Simulation summary

Formula & Symmetry & Case & Method & Result \\
\hline
(010)-oriented double perovskite Ca3WO6 surface & - & O-terminated, with O and CaO beneath & DFT-r2SCAN & filled surface-state position with respect to the VB maximum 0.55 eV; mean tensile surface stress (τ11 + τ22)/2 -0.2 N/m \\
CoPSe & Pbca & (001) surface, ending in Se over Co & DFT-r2SCAN & filled surface-state position with respect to the VB maximum 0.19 eV; energy of the lowest unoccupied surface state below the CBM 0.15 eV; mean tensile surface stress (τ11 + τ22)/2 0.3 N/m \\
Ag4Bi2O5 & Pnna & (101) surface, ending in BiO over O & DFT-r2SCAN & filled surface-state position with respect to the VB maximum 0.15 eV; mean tensile surface stress (τ11 + τ22)/2 0.1 N/m \\
(10-1)-oriented Ni(VO)2(PO4)2 surface & #14 & V-terminated, with 2 O beneath & r²SCAN+U & filled surface-state position with respect to the VB maximum 0.16 eV; energy of the lowest unoccupied surface state below the CBM 0.34 eV; mean tensile surface stress (τ11 + τ22)/2 -0.4 N/m \\
CaSnF6 & Fm-3m & (110) surface, ending in 2 F over CaSnF2 & DFT-r2SCAN & filled surface-state position with respect to the VB maximum 1.73 eV; mean tensile surface stress (τ11 + τ22)/2 0.1 N/m \\
BaZrGeO5 & C2/c & (130) surface, ending in 2 O over O & DFT-r2SCAN & filled surface-state position with respect to the VB maximum 1.03 eV; mean tensile surface stress (τ11 + τ22)/2 1.2 N/m \\
(01-12)-oriented Sc2(CN2)3 surface & #167 & N-terminated, with C beneath & DFT-r2SCAN & filled surface-state position with respect to the VB maximum 0.36 eV; mean tensile surface stress (τ11 + τ22)/2 0.0 N/m \\
thortveitite (Sc2Si2O7) & C2/m & (110) surface, ending in 2 O over Sc & DFT-r2SCAN & filled surface-state position with respect to the VB maximum 0.42 eV; mean tensile surface stress (τ11 + τ22)/2 2.2 N/m \\
(110)-oriented SrAg2V4O12 surface & #125 & terminated by half a plane of SrAg, with 2 O beneath & DFT-r2SCAN & filled surface-state position with respect to the VB maximum 0.26 eV; energy of the lowest unoccupied surface state below the CBM 0.26 eV; mean tensile surface stress (τ11 + τ22)/2 -0.7 N/m \\
(111)-oriented Ca5GeSe6 surface & #12 & Ca2Se2-terminated, with CaGeSe2 beneath & r²SCAN+rVV10 & filled surface-state position with respect to the VB maximum 0.15 eV; mean tensile surface stress (τ11 + τ22)/2 0.2 N/m \\
Sr2SiO4 & Fddd & (011) surface, ending in Sr over O & DFT-r2SCAN & filled surface-state position with respect to the VB maximum 0.46 eV; energy of the lowest unoccupied surface state below the CBM 0.27 eV; mean tensile surface stress (τ11 + τ22)/2 0.1 N/m \\
(100)-oriented half-Heusler ZrCoBi surface & - & terminated by half a plane of Co, with ZrBi beneath & DFT-r2SCAN & filled surface-state position with respect to the VB maximum 0.70 eV; energy of the lowest unoccupied surface state below the CBM 0.33 eV; mean tensile surface stress (τ11 + τ22)/2 0.4 N/m \\
(001)-oriented C6H8Cl2O4Pb2 surface & #14 & terminated by Cl (out of HOCl), with PbH (out of PbHCO), half a plane of H, HCl (out of HOCl), O (out of HOCl), half a plane of H, CO (out of PbHCO), C, C, C, C, PbHCO, 2 H, HOCl, HO (out of HOCl) and 2 H beneath & r²SCAN+rVV10 & filled surface-state position with respect to the VB maximum 0.94 eV; energy of the lowest unoccupied surface state below the CBM 0.62 eV; mean tensile surface stress (τ11 + τ22)/2 0.0 N/m \\
(210)-oriented Mg4MnTe4Se surface & #82 & Mg-terminated, with Mg2MnTe4Se beneath & r²SCAN+rVV10 & filled surface-state position with respect to the VB maximum 0.17 eV; energy of the lowest unoccupied surface state below the CBM 0.10 eV; mean tensile surface stress (τ11 + τ22)/2 0.2 N/m \\
(10-11)-oriented CoBr2 surface & #164 & terminated by half a plane of Co, with Br beneath & r²SCAN+U+rVV10 & filled surface-state position with respect to the VB maximum 0.41 eV; mean tensile surface stress (τ11 + τ22)/2 -0.9 N/m \\
Bi2S6O21 & P-1 & (001) surface, ending in O over O and S & DFT-r2SCAN & filled surface-state position with respect to the VB maximum 0.18 eV; mean tensile surface stress (τ11 + τ22)/2 0.5 N/m \\
(110)-oriented SrTa2O6 surface & #12 & O-terminated, with O and Ta beneath & DFT-r2SCAN & filled surface-state position with respect to the VB maximum 0.15 eV; mean tensile surface stress (τ11 + τ22)/2 1.2 N/m \\
(1-10)-oriented Cs2Al2O(PO4)2 surface & #2 & O-terminated, with Cs and P beneath & DFT-r2SCAN & filled surface-state position with respect to the VB maximum 0.48 eV; mean tensile surface stress (τ11 + τ22)/2 0.3 N/m \\
(101)-oriented SiTe2 surface & #122 & terminated by half a plane of Te, with Te and Si beneath & r²SCAN+rVV10 & filled surface-state position with respect to the VB maximum 0.15 eV; energy of the lowest unoccupied surface state below the CBM 0.20 eV; mean tensile surface stress (τ11 + τ22)/2 0.1 N/m \\
(001)-oriented Mg2OSe surface & #59 & MgSe-terminated, with O beneath & DFT-r2SCAN & filled surface-state position with respect to the VB maximum 0.10 eV; energy of the lowest unoccupied surface state below the CBM 0.41 eV; mean tensile surface stress (τ11 + τ22)/2 2.1 N/m \\
BaRuO4 & P21/c & (001) surface, ending in half a plane of O over Ba & DFT-r2SCAN & filled surface-state position with respect to the VB maximum 0.50 eV; energy of the lowest unoccupied surface state below the CBM 0.11 eV; mean tensile surface stress (τ11 + τ22)/2 0.5 N/m \\
(11-20)-oriented Na2Ta4O11 surface & #167 & terminated by 2 O (out of TaO2), with half a plane of O, 2 Ta, 2 O, Ta (out of TaO2) and 2 O beneath & DFT-r2SCAN & filled surface-state position with respect to the VB maximum 0.71 eV; mean tensile surface stress (τ11 + τ22)/2 4.8 N/m \\
(001)-oriented Y(SeO3)F surface & #11 & O-terminated, with Se beneath & DFT-r2SCAN & filled surface-state position with respect to the VB maximum 0.77 eV; mean tensile surface stress (τ11 + τ22)/2 1.3 N/m \\
(110)-oriented CdSiN2 surface & #33 & CdN-terminated, with Cd beneath & DFT-r2SCAN & filled surface-state position with respect to the VB maximum 0.40 eV; energy of the lowest unoccupied surface state below the CBM 0.37 eV; mean tensile surface stress (τ11 + τ22)/2 1.0 N/m \\
(001)-oriented cristobalite SiO2 surface & #92 & O-terminated, with Si beneath & DFT-r2SCAN & filled surface-state position with respect to the VB maximum 1.54 eV; energy of the lowest unoccupied surface state below the CBM 0.29 eV; mean tensile surface stress (τ11 + τ22)/2 0.2 N/m \\
(001)-oriented Sr2ZnTeO6 surface & #12 & terminated by half a plane of Zn, with O beneath & DFT-r2SCAN & filled surface-state position with respect to the VB maximum 0.18 eV; mean tensile surface stress (τ11 + τ22)/2 -1.0 N/m \\
(011)-oriented CuAu2F8 surface & #14 & F-terminated, with F, Au and F beneath & DFT-r2SCAN & filled surface-state position with respect to the VB maximum 0.12 eV; mean tensile surface stress (τ11 + τ22)/2 0.2 N/m \\
(001)-oriented C4H8Cl2NpO3 surface & #15 & HCl-terminated, with H beneath & r²SCAN+rVV10 & filled surface-state position with respect to the VB maximum 0.38 eV; mean tensile surface stress (τ11 + τ22)/2 0.1 N/m \\
(10-14)-oriented KGdS2 surface & #166 & S-terminated, with KGd beneath & r²SCAN+rVV10 & filled surface-state position with respect to the VB maximum 0.16 eV; mean tensile surface stress (τ11 + τ22)/2 0.5 N/m \\
(110)-oriented BiIn2S4 surface & #126 & terminated by half a plane of Bi, with S beneath & r²SCAN+rVV10 & filled surface-state position with respect to the VB maximum 0.14 eV; energy of the lowest unoccupied surface state below the CBM 0.31 eV; mean tensile surface stress (τ11 + τ22)/2 0.1 N/m \\
LiClO4·3H2O & P63mc & (10-10) surface, ending in 2 O over ClOH2 & r²SCAN+rVV10 & filled surface-state position with respect to the VB maximum 0.26 eV; mean tensile surface stress (τ11 + τ22)/2 0.3 N/m \\
(100)-oriented β-NaFeO2-type MgSiN2 surface & - & N-terminated, with MgSi, N and N beneath & DFT-r2SCAN & filled surface-state position with respect to the VB maximum 0.77 eV; energy of the lowest unoccupied surface state below the CBM 1.28 eV; mean tensile surface stress (τ11 + τ22)/2 -0.6 N/m \\